Simulation summary

Within r²SCAN, one added water molecule (whole or as two hydroxyls) in amorphous In-Zn oxide (In:Zn = 1:3) (at a site beside a void where it rests at charge 0 as two hydroxyls, with O bonded to Zn at 2.00 Å, Zn at 2.02 Å, Zn at 2.04 Å, and O bonded to In at 2.16 Å, Zn at 2.21 Å, Zn at 2.26 Å) (remark: a learned potential made the glass; not checked against measurements, and a related check on crystals missed; one site in one model) is found to have a reaction energy for dissociation of the molecule into two hydroxyls of -0.52 eV.
A Zn atom (neighbours O at 1.89, 1.97 and 2.04 Å; nearest metal Ga at 2.61 Å; 2.54 Å from the defect) at an O vacancy holding one H (charge 0; as H on metal; the missing O was bonded to 2 Ga and 1 Zn; nearest metals Ga at 1.9 Å, Ga at 2.0 Å, Ga at 2.5 Å, Zn at 2.5 Å and Zn at 3.1 Å) in Ga-Zn-O in the amorphous phase (Ga:Zn at. ratio 1:5) was studied in r²SCAN (remark: not checked against measurements; a learned potential made the glass; the isotropic part lacks core polarization; this form is never the stable one in HSE06), where its ⁶⁷Zn isotropic hyperfine parameter A_iso equals 105 MHz, its ⁶⁷Zn HFC tensor principal value of least magnitude equals 92.0 MHz, its ⁶⁷Zn hyperfine principal value (intermediate in magnitude) equals 106 MHz and its largest-magnitude ⁶⁷Zn A-tensor principal component equals 116 MHz.
Within HSE06 on r2SCAN+rVV10 geometries, Ca-doped rocksalt Al0.75Sc0.25N with 12.5% cation substitution and charge-compensating vacancies on 4.17% of the nitrogen sites (0 GPa, Al30Sc12Ca6N46 quasirandom supercell, single configuration) (remark: the same calculation in r2SCAN+rVV10 missed its lab check) is found to have an energy difference from the wurtzite phase, E − E_wurtzite of 127.1 meV per formula unit.
the reaction Mo((CH3)3CN)2* → Mo((CH3)3CN)* + (CH3)3CN* on Si-terminated Mo3Si(110) was studied in rev-vdW-DF2 (remark: this method missed its lab check), where its activation barrier relative to the adsorbed reactant equals 1.20 eV.
Within r²SCAN, a Ga atom (bonded to 5 O at 1.84 to 2.16 Å) in In-Ga-O in the amorphous phase (In:Ga at. ratio 3:1) (sample 4, generated by quenching, no defect introduced) (remark: such values missed their lab check; a learned potential made the glass) is found to have a C_Q(⁷¹Ga) of -21.5 MHz and an asymmetry parameter of the nuclear quadrupole interaction of 0.73.
N(CH3)2(a) + NH3(a) → HN(CH3)2(a) + NH2(a) on a Mo(111) surface was studied in rev-vdW-DF2 (remark: not checked against measurements), where its energy of reaction with all species adsorbed separately equals -0.07 eV.
one Mg atom on free-standing monolayer 1T-HfS2 with two S vacancies, one in each face and as close as they can be (at the transition state for passing through) was studied in r2SCAN+rVV10, where its magnitude of z relative to the sheet midplane equals 0.00 Å, its net Bader charge of Mg equals 1.23 e, its distance of closest approach between Mg and Hf atoms equals 2.67 Å and its E_def of the sheet equals 0.91 eV.
the reaction CF3CF2CH3(g) + e⁻ → CH3CFCF3(g) + F⁻(g) (parent molecule: 1,1,1,2,2-pentafluoropropane) was studied in r2SCAN-D4//ωB97X-D3(BJ) (remark: not checked against measurements), where its minimum energy thermochemically required for the reaction at 0 K equals 1.62 eV.
Within PBEsol, V on Al's site in wurtzite AlN (space group P63mc) (charge +2) is found to have a dNN(V–N) of 1.83 Å, a bond-stretching force constant k between V and its nearest N neighbor of 14.9 eV/Å², a distance from V to each of its 2nd to 4th closest N neighbours of 1.83 Å and a bond-stretching force constant between vanadium and each of its 2nd to 4th closest nitrogen atoms of 16.0 eV/Å².
Within r2SCAN+rVV10, the reaction Ge2H6(g) → GeH3* + GeH3* (dissociative adsorption) at neighbouring atoms of two dimers in one row (bare Si and bare Si) on H-terminated Si(001)-(2×1) except at the reaction site (in-plane supercell area 2.36 nm²) is found to have a zero-point energy correction to the activation energy from the adsorbed state of -0.01 eV, a ZPE(TS) − ZPE(separated reactants) of 0.00 eV, a zero-point correction to E_ads before reaction of 0.01 eV and a zero-point correction to ΔE_rxn, from the separated reactants to the product of 0.04 eV.
cyclo[CH(SiCl)CHCHCHCH]* -> (Cp)* + SiCl* on Si-terminated CoSi2(111) was studied in r2SCAN+rVV10//rev-vdW-DF2 (remark: the same calculation in rev-vdW-DF2 missed its lab check), where its activation barrier relative to the adsorbed reactant equals 0.81 eV.
Within r2SCAN+rVV10, the reaction Si-C + NH3 → Si-NH2 + H-C of one molecule with one Si-C bond in Si32C16O48H32 model of organosilicate glass (SiCOH) in which one bridge in four is CH2 (single representative site, Si-C length 1.85 Å, attacked Si coordination 2 O + 2 C, leaving C coordination 2 H + 2 Si, angles at C of 110, 110 and 111 deg to the bond, intact molecule beside it) (remark: the glass is a bond-switching model) is found to have a r(Si_attacked–C_leaving) of 1.85 Å, a Si···N separation of the attacked centre and the guest molecule's N of 4.28 Å, a d(N_molecule–H_transferred) of 1.02 Å and a C···H distance (leaving atom to transferred atom) of 3.58 Å.
Within ωB97M-V//ωB97X-D3(BJ), the gas-phase dissociation SiH2(OMe2) → SiH(OMe2) + H (remark: not checked against measurements) is found to have a BDE at 0 K of 3.36 eV.
Within rev-vdW-DF2, an Al(CH3)3 adsorbate on Al-terminated RuAl(100) bearing 16.7 F atoms nm⁻² (slab cell with a surface area of 1.07 nm²) (remark: this method missed its lab check on clean surfaces; the surface itself rearranges; an adsorbed state may be short-lived; it binds differently on the clean surface) is found to have a change in adsorption energy relative to the clean surface (positive = weaker binding) of 1.06 eV.
CH4 on hydroxylated wurtzite-phase ZnO(0001) carrying 5.6 μ-OH groups per nm² (molecular adsorbate, areal density 0.92 nm⁻²) was studied in ωB97M-V//r2SCAN+rVV10 (remark: not checked against measurements; the slab has an unscreened polarization field), where its E_ads (negative for stable adsorption) equals -0.24 eV.
Within optB88-vdW//r2SCAN+rVV10, the reaction O-H* + HfCl4 → O-HfCl3* + HCl at a full inhibitor layer of butylphosphonic acid (bound by BuPO3H2 + OH* → PC4H10O3* + H2O; 4.5 per nm²) on hydroxylated monoclinic ZrO2(-111) with 4.5 bridging OH nm⁻² (in-plane cell area 1.33 nm²) (remark: not checked against measurements; from a constrained structure, not a true saddle; the reference layer relaxed to a lower form) is found to have an ETS relative to the separated reactants of 3.50 eV, an activation energy Ea referenced to the adsorbed state of 4.77 eV and a ΔETS = ETS(with inhibitor) − ETS(without inhibitor), best site on each surface of 5.61 eV.
Within r²SCAN, substitutional F at the O site in amorphous InGaZnO4 quenched at 3 K/ps (+1 charge state, F as fluoride coordinated to three In atoms at 2.21, 2.22 and 2.23 Å) (remark: a learned potential made the glass) is found to have a wavenumber of the highest harmonic normal mode of the defect in a frozen host of 354 1/cm and a Bader charge on that F atom of -0.79 e.
the ligand-exchange pathway from RhCl(CO)2 + BH3 to RhH(CO)2 + BH2Cl in the gas phase was studied in ωB97X-D3(BJ), where its ΔSTS (298 K, 1 bar, singlet, step 2 of 2, vs. separated reactants) equals -162.1 J/(mol K) and its change in zero-point energy from the free reactants to the transition state of step 2 of 2 on the singlet surface equals 12.4 kJ mol⁻¹.
Within r²SCAN, the complex formed by F at the O position and interstitial H in anatase TiO2 (space group I4_1/amd) (charge +2, C1 but nearly Cs symmetry, atom: the defect's H, with 1 O as neighbours) (remark: the defect's name may not fit its relaxed structure) is found to have a d(H···O) to the closest acceptor that O–H points towards of 2.13 Å, an O···O separation in the O–H···O contact with the nearest acceptor that the bond faces of 2.61 Å and an O-H···O angle to the nearest acceptor that the O-H bond points toward of 108 deg.
the gas-phase dissociative electron attachment e⁻ + Co(EtCp)H → CoH + EtCp⁻ was studied in r2SCAN-D4//ωB97X-D3(BJ) (remark: not checked against measurements), where its minimum energy thermochemically required for the reaction at 0 K equals 1.62 eV.
Interstitial O in zinc blende InP (space group F-43m) (electrically neutral) was studied in r²SCAN, where its dNN(O–P) equals 1.57 Å, its dNN(O–In) equals 2.09 Å, its interatomic distance r_O–In (2nd nearest In) equals 2.95 Å, its interatomic distance r_O–P (2nd nearest P) equals 3.29 Å and its separation between oxygen and its 3rd closest neighbouring phosphorus atom equals 3.38 Å.
Interstitial C in Al2Sc (space group Fd-3m) was studied in PBEsol (remark: not checked against measurements), where its formation energy above that of the most favorable C site, at the Al-rich extreme where the formation energy of a native defect falls to zero equals 0.00 eV, its formation energy above that of the most favorable C site, at the Sc-rich extreme where the formation energy of a native defect falls to zero equals 0.00 eV and its formation energy above that of the most favorable C site, for chemical potentials at the middle of their allowed range equals 0.00 eV.
Within ωB97M-V/SMD//B3LYP-D4, the fifth transition state in the aqueous cleavage of the Si-N bond of SiF3-N(SiH3)2 (a cluster model of silicon nitride) by water (helped by ethylenediamine) (3 further explicit waters, etchant at 1 mol/L, associative path; at this point: Si-N breaks) is found to have a Wiberg bond index of the Si–N bond to the leaving group of 0.15, an intrinsic atomic orbital (IAO) charge on the Si center of 1.95 e and an IAO charge q(N) of the leaving atom of -1.16 e.
yttrium nickel boride (YNi4B) (space group P6/mmm) was studied in PBEsol, where its lattice constant a equals 4.9119 Å and its c lattice constant equals 6.8751 Å.